Within r²SCAN, Cd1 I1 O4 Re1 (C2/m) is found to have an average QTAIM atomic volume of Cd of 16.8 Å3, an average QTAIM atomic volume of Re of 12.4 Å3, an average QTAIM atomic volume of O of 18.0 Å3 and an average QTAIM atomic volume of I of 47.5 Å3.
Within r²SCAN, Ac2 O5 Ru1 (I4/m) is found to have an average QTAIM atomic volume of Ac of 21.6 Å3, an average QTAIM atomic volume of Ru of 12.8 Å3 and an average QTAIM atomic volume of O of 14.8 Å3.
P3 Se4 Si1 Y8 (R-3m) was studied in r²SCAN, where its average QTAIM atomic volume of Y equals 15.6 Å3, its average QTAIM atomic volume of Si equals 33.0 Å3, its average QTAIM atomic volume of P equals 31.0 Å3 and its average QTAIM atomic volume of Se equals 32.4 Å3.
Within r²SCAN, As6 Ba1 Pd4 (C2/c) is found to have an average QTAIM atomic volume of Ba of 24.4 Å3, an average QTAIM atomic volume of Pd of 19.3 Å3 and an average QTAIM atomic volume of As of 20.0 Å3.
Within r²SCAN, F5 In1 Zr1 (C2/c) is found to have an average QTAIM atomic volume of In of 31.0 Å3, an average QTAIM atomic volume of Zr of 10.0 Å3 and an average QTAIM atomic volume of F of 17.3 Å3.
Br8 Hg1 K6 (R-3) was studied in r²SCAN+rVV10, where its average QTAIM atomic volume of K equals 21.5 Å3, its average QTAIM atomic volume of Hg equals 21.2 Å3 and its average QTAIM atomic volume of Br equals 41.0 Å3.
Ca1 In2 (Imma) was studied in r²SCAN, where its average QTAIM atomic volume of Ca equals 16.2 Å3 and its average QTAIM atomic volume of In equals 32.9 Å3.
Within r²SCAN, P2 Pd2 Sr1 Y1 (P-3m1) is found to have an average QTAIM atomic volume of Sr of 18.4 Å3, an average QTAIM atomic volume of Y of 14.7 Å3, an average QTAIM atomic volume of Pd of 21.7 Å3 and an average QTAIM atomic volume of P of 22.9 Å3.
Within r²SCAN, B2 Cr5 Ge1 (I4/mcm) is found to have an average QTAIM atomic volume of Cr of 10.3 Å3, an average QTAIM atomic volume of Ge of 16.8 Å3 and an average QTAIM atomic volume of B of 9.7 Å3.
Within r²SCAN, Au3 Ca1 Y1 (Cmcm) is found to have an average QTAIM atomic volume of Ca of 14.0 Å3, an average QTAIM atomic volume of Y of 16.1 Å3 and an average QTAIM atomic volume of Au of 28.6 Å3.
Au2 Ga3 Mg1 (Immm) was studied in r²SCAN, where its average QTAIM atomic volume of Mg equals 6.3 Å3, its average QTAIM atomic volume of Au equals 26.5 Å3 and its average QTAIM atomic volume of Ga equals 16.6 Å3.
Gd2 O5 Pd2 (P42/m) was studied in r²SCAN, where its average QTAIM atomic volume of Gd equals 13.9 Å3, its average QTAIM atomic volume of Pd equals 15.4 Å3 and its average QTAIM atomic volume of O equals 11.3 Å3.
BaSc2Bi2O (P4/mmm) was studied in r²SCAN+rVV10, where its average QTAIM atomic volume of Ba equals 29.0 Å3, its average QTAIM atomic volume of Sc equals 11.4 Å3, its average QTAIM atomic volume of Bi equals 43.7 Å3 and its average QTAIM atomic volume of O equals 15.7 Å3.
Within r²SCAN+U, KFeP2O7 (P21/c) is found to have an average QTAIM atomic volume of K of 20.0 Å3, an average QTAIM atomic volume of Fe of 7.5 Å3, an average QTAIM atomic volume of P of 2.8 Å3 and an average QTAIM atomic volume of O of 15.7 Å3.
Cu1 Ti1 Zn1 (P-6m2) was studied in r²SCAN, where its average QTAIM atomic volume of Ti equals 11.2 Å3, its average QTAIM atomic volume of Cu equals 15.1 Å3 and its average QTAIM atomic volume of Zn equals 15.1 Å3.
Na4 Pt3 (P6/mmm) was studied in r²SCAN, where its average QTAIM atomic volume of Na equals 10.2 Å3 and its average QTAIM atomic volume of Pt equals 31.1 Å3.
C4H6ClNO6S2 (P212121) was studied in r²SCAN+rVV10, where its average QTAIM atomic volume of C equals 8.0 Å3, its average QTAIM atomic volume of H equals 5.7 Å3, its average QTAIM atomic volume of O equals 17.8 Å3, its average QTAIM atomic volume of N equals 11.5 Å3, its average QTAIM atomic volume of S equals 5.9 Å3 and its average QTAIM atomic volume of Cl equals 29.8 Å3.
La3PtCu2In3 (P-62m) was studied in r²SCAN, where its average QTAIM atomic volume of La equals 23.6 Å3, its average QTAIM atomic volume of Pt equals 25.9 Å3, its average QTAIM atomic volume of Cu equals 22.2 Å3 and its average QTAIM atomic volume of In equals 24.3 Å3.
Within r²SCAN, In2 Pd1 Pt9 (P4/mmm) is found to have an average QTAIM atomic volume of Pd of 13.7 Å3, an average QTAIM atomic volume of Pt of 16.8 Å3 and an average QTAIM atomic volume of In of 12.6 Å3.
Within r²SCAN+rVV10, Al1 Se3 Y1 (Ama2) is found to have an average QTAIM atomic volume of Y of 15.1 Å3, an average QTAIM atomic volume of Al of 6.5 Å3 and an average QTAIM atomic volume of Se of 39.3 Å3.
Within r²SCAN, Sc2IrZn (P4/mmm) is found to have an average QTAIM atomic volume of Sc of 10.7 Å3, an average QTAIM atomic volume of Ir of 26.1 Å3 and an average QTAIM atomic volume of Zn of 22.4 Å3.
Cu7Ag2 (I4/mmm) was studied in r²SCAN, where its average QTAIM atomic volume of Cu equals 11.7 Å3 and its average QTAIM atomic volume of Ag equals 16.4 Å3.
Ag3 Br8 Re1 (C222) was studied in r²SCAN+rVV10, where its average QTAIM atomic volume of Ag equals 19.2 Å3, its average QTAIM atomic volume of Re equals 14.8 Å3 and its average QTAIM atomic volume of Br equals 32.5 Å3.
β-hafnium nitride bromide was studied in r²SCAN+rVV10, where its average QTAIM atomic volume of Hf equals 11.2 Å3, its average QTAIM atomic volume of N equals 13.1 Å3 and its average QTAIM atomic volume of Br equals 30.7 Å3.
Within r²SCAN+U, Cd2 Fe1 Ge1 O4 (P1) is found to have an average QTAIM atomic volume of Cd of 18.5 Å3, an average QTAIM atomic volume of Fe of 11.1 Å3, an average QTAIM atomic volume of Ge of 7.8 Å3 and an average QTAIM atomic volume of O of 13.5 Å3.
Mn9 O20 Ti1 (C2/m) was studied in r²SCAN+U, where its average QTAIM atomic volume of Mn equals 6.8 Å3, its average QTAIM atomic volume of Ti equals 6.8 Å3 and its average QTAIM atomic volume of O equals 13.2 Å3.
Al8 Hf1 Zr3 (P3m1) was studied in r²SCAN, where its average QTAIM atomic volume of Hf equals 18.0 Å3, its average QTAIM atomic volume of Zr equals 17.2 Å3 and its average QTAIM atomic volume of Al equals 17.5 Å3.
Within r²SCAN, La1 S3 Zr1 (Cmcm) is found to have an average QTAIM atomic volume of La of 20.4 Å3, an average QTAIM atomic volume of Zr of 13.3 Å3 and an average QTAIM atomic volume of S of 25.8 Å3.
Bi1 H1 Rh3 (Pm-3m) was studied in r²SCAN, where its average QTAIM atomic volume of Rh equals 15.3 Å3, its average QTAIM atomic volume of Bi equals 17.4 Å3 and its average QTAIM atomic volume of H equals 2.8 Å3.
B3 Hf1 Ti1 (Cmcm) was studied in r²SCAN, where its average QTAIM atomic volume of Hf equals 11.2 Å3, its average QTAIM atomic volume of Ti equals 10.1 Å3 and its average QTAIM atomic volume of B equals 9.9 Å3.
As2 Cr1 O8 Sr1 (C2/m) was studied in r²SCAN+U, where its average QTAIM atomic volume of Sr equals 17.7 Å3, its average QTAIM atomic volume of Cr equals 6.7 Å3, its average QTAIM atomic volume of As equals 7.8 Å3 and its average QTAIM atomic volume of O equals 14.8 Å3.
Within r²SCAN+U, La3BiCu2O8 (P4mm) is found to have an average QTAIM atomic volume of La of 17.7 Å3, an average QTAIM atomic volume of Bi of 17.4 Å3, an average QTAIM atomic volume of Cu of 12.3 Å3 and an average QTAIM atomic volume of O of 13.0 Å3.